Computed values

According to DFT-HSE06, Ge on Y's site next to N on O's site in cubic Y2O3 [Ia-3] (charge +3, spin 1/2, on the Y site with 6 O at a mean 2.28 Å, about C1 symmetry, nucleus: Y with 6 O at 2.18 to 2.42 Å, 3.3 Å from the atom with the most spin) (remark: the isotropic part lacks core polarization) has a ⁸⁹Y hyperfine A-tensor eigenvalue of smallest magnitude of -5.13 MHz, a ⁸⁹Y hyperfine A-tensor eigenvalue of second-largest magnitude of -5.18 MHz and a largest-magnitude principal value of the ⁸⁹Y hyperfine tensor of -8.56 MHz.
At the RPBE//rev-vdW-DF2 level, the reaction SiH2Cl2* → SiH2Cl* + Cl* on Si-terminated IrSi(011) (axes b < a < c) precovered with 4.4 PF3 per nm² (lateral cell area: 1.57 nm²) shows a reverse activation barrier from the separately adsorbed products of 1.27 eV and an apparent activation barrier, referenced to the gas-phase reactant of 2.17 eV.
According to BEEF-vdW on rev-vdW-DF2 geometries, an ordered monolayer of the thiol C8H18S (R-SH → RS* + ½ H2, R = octyl) on clean Ni(111) single-crystal surface (molecular coverage 4.81 nm⁻², 1 per periodic cell) (remark: not checked against measurements) has a monolayer formation energy per molecule from the uncoated substrate and the vapor (negative values favorable) of -1.64 eV and a work function of the bare surface of 5.27 eV.
According to harmonic transition-state theory on r2SCAN+rVV10//rev-vdW-DF2, elementary dissociation Mo(N(CH$_{3}$)$_{2}$)2* → Mo(N(CH$_{3}$)$_{2}$)* + N(CH$_{3}$)$_{2}$* on Mo$_{5}$Si$_{3}$(110) terminated by Si (remark: the same calculation in rev-vdW-DF2 missed its lab check on barriers) has a log₁₀ of the forward rate constant k$_{f}$ (s⁻¹) at 200 °C of 7.8, a log₁₀ of the forward rate constant k$_{f}$ (s⁻¹) at 300 °C of 8.9, a log₁₀ of the forward rate constant k$_{f}$ (s⁻¹) at 400 °C of 9.6 and a log10 of the backward rate constant in site⁻¹ s⁻¹ at 300 °C and unit coverages of 4.5.
At the binary-encounter-Bethe (BEB) theory on G0W0 levels//ωB97X-D3(BJ) level, gaseous AlMe(NEtMe) (name: (ethylmethylamido)(methyl)aluminium) (remark: this method missed its lab check) shows a maximum total electron ionization cross section σ$_{max}$ of 18.4 Å².
At the harmonic transition-state theory on rev-vdW-DF2 level, the reaction TiCl4* + H* → TiCl3* + HCl* on Al-terminated γ-TiAl(110) precovered with 8.8 H per nm² (1.37 nm² cell) (remark: this method missed its lab check on clean surfaces' barriers; the barrier may be too high, as the path starts above the reactants' lowest state; the layer rearranges into a higher form than its reference, and a lower one may exist; only an estimate, as no saddle converged; may be too fast, as any rise to the separated fragments isn't counted) shows a log10 of the site-normalized forward rate constant in s⁻¹ at unit coverages, 200 °C of -12.8, a log10 of the site-normalized forward rate constant in s⁻¹ at unit coverages, 300 °C of -8.1 and a log10 of the site-normalized forward rate constant in s⁻¹ at unit coverages, 400 °C of -4.8.
According to RPBE on r2SCAN+rVV10 geometries, the Ru/o-HfO$_{2}$/Ru stack in short circuit ((001)-oriented Pca2_1 film, (0001)-oriented metal) (8-cation-layer monodomain film, sharp interfaces, hcp Ru electrodes strained to the film lattice, P referenced to cubic fluorite) (remark: not checked against measurements; the electrode is strained by up to 6.4%) has an internal electric field along the film normal (positive along the polarization) of 2.7 MV/cm.
According to RPBE//rev-vdW-DF2, the decomposition of adsorbed MoO$_{2}$Cl$_{2}$ to adsorbed MoO$_{2}$Cl and adsorbed Cl on silicon-terminated tetragonal MoSi$_{2}$(112) with 4.8 preadsorbed chlorine atoms per square nanometer (lateral cell area: 1.24 nm²) (remark: the surface itself rearranges; the layer rearranges into a higher form than its reference, and a lower one may exist; no saddle, as the path falls straight to the products; the top lies below the separated reactants or products) has an energy of the highest point on the proposed path relative to the gas-phase reactant of 0.20 eV.
According to DFT-HSE06, O interstitial near the amorphous HfO$_{2}$/amorphous InGa$_{3}$Zn$_{2}$O$_{8}$ interface (0.3 Å inward from interface 1 in amorphous InGa$_{3}$Zn$_{2}$O$_{8}$, bonded to 1 O + 2 Zn at q = +1 and to 2 Hf + 2 Zn at q = -2) (remark: one site in one model) has a total spin moment in charge state +1 of 1 μ_B, a d(O–O), shortest bond of the O atom, q = +1 of 1.295 Å, an IAO partial charge on O (charge state +1) of -0.32 e and a Hirshfeld spin on the main spin-bearing atom, O, q = +1 of 0.48 μ_B.
At the DFT-r2SCAN level, an extra Co atom in amorphous SiO$_{2}$ with one OH group per six Si (defect charge -1, energetically preferred site of each cell, arithmetic mean over cells) (remark: the glass is a bond-switching model) shows a QTAIM charge of Co of 0.85 e and a total magnetisation of 2 μ_B.
According to DFT-r2SCAN, Ga2 O3 [C2/m] (isostructural with β-Ga2O3, b < c < a setting, β = 104°, [001] compressive loading, remaining stresses relaxed to zero) (remark: not checked against measurements; in r2SCAN an instability sets in before the peak) has a theoretical compressive strength at the first true-stress peak of 93.7 GPa, a compressive ε$_{eng}$ at σ$_{peak}$ of 24.5 % and a ratio of theoretical strength to Young's modulus (σ$_{th}$/E) of 0.373.
At the r2SCAN+rVV10 level, initially bare a-Al$_{2}$O$_{3}$ with 9.9 HBr adsorbed per nm² (A = 1.11 nm² per surface cell) (remark: a rebuilt layer, which a real surface needn't reach; from a provisional projection; one patch of a glass that a learned potential made) shows a mean ICOHP of the intact Al–O back bonds before modification, for surface Al bonded to 1 Br of the added atoms of -6.05 eV and an avg. ICOHP (Al–O back bonds, intact), after modification, surface Al bound to 1 added Br of -5.43 eV.
According to harmonic transition-state theory on optB88-vdW//rev-vdW-DF2, the reaction Ru(C2H5)Cp(CO)2* → Ru(C2H4)Cp(CO)2* + H* on Ru(10-15) precovered with 1.8 (Cp) per nm² (lateral cell area: 1.69 nm²) (remark: the same calculation in rev-vdW-DF2 missed its lab check on clean surfaces' barriers; the barrier may be far too high, as the path may not begin at the reactant's lowest pose; may be too fast, as any rise to the separated fragments isn't counted) has a log₁₀ of the forward rate constant k$_{f}$ (s⁻¹) at 200 °C of 0.1, a log₁₀ of the forward rate constant k$_{f}$ (s⁻¹) at 300 °C of 2.2, a log₁₀ of the forward rate constant k$_{f}$ (s⁻¹) at 400 °C of 3.8 and a base-10 logarithm of the reaction probability per incident gas molecule at 300 °C, if not blocked by the layer of 0.0.
According to rev-vdW-DF2//r2SCAN+rVV10, the etch step (*O)3Si(OCH3) + HF(g) + HF(g) → (*O)2SiF(OCH3) + *OH + HF(g) (HF breaking the Si-O back bond, with a second HF as the proton's relay) on OCH$_{3}$-terminated α-cristobalite SiO$_{2}$(101) at 4.9 OCH$_{3}$ nm⁻² (1.63 nm² slab model) (remark: r2SCAN+rVV10 missed its lab check on barriers) has a reaction barrier measured from the adsorbed initial state of 1.11 eV, an energy of the transition state with respect to the infinitely separated reactants of 0.16 eV and a backward barrier from the surface-bound products of 0.05 eV.
At the r2SCAN ΔSCF on r2SCAN+rVV10 geometries level, a C atom (bonded to H, 2 C and Ru; one of 10 alike) of intact adsorbed RuCp2 on clean β-Si$_{3}$N$_{4}$(10-10) surface (coverage = 0.76/nm2) (remark: not checked against measurements) shows a core-level C 1s binding-energy shift (relative to C bonded to H, 2 C and Ru in gaseous RuCp2) of 1.45 eV, an initial-state part of the C 1s shift (relative to C bonded to H, 2 C and Ru in gaseous RuCp2) of 2.50 eV and a final-state (screening) part of the C 1s shift (relative to C bonded to H, 2 C and Ru in gaseous RuCp2) of -1.05 eV.
At the DFT-HSE06 level, a Ga-on-As antisite next to a substitutional Zn impurity at the Ga site (GaAs–ZnGa) in zincblende GaAs (charge 0, spin 1/2, about Cs symmetry, nucleus: Zn with 3 As at 2.39 to 2.40 Å, part of the defect, 3.13 Å from the atom with the most spin) (remark: probably depends on the cell's size; the isotropic part lacks core polarization) shows a principal component of A(⁶⁷Zn) with the smallest absolute value of -2.13 MHz, a ⁶⁷Zn HFC tensor eigenvalue of intermediate magnitude of -2.64 MHz and a ⁶⁷Zn principal hyperfine coupling constant (largest in magnitude) of -3.26 MHz.